Simulation summary

1. HfZr2Rh2NiAl3 (space group Amm2), (010) face, 18.2 Å film: r²SCAN+rVV10 E_surf 2.4 J/m²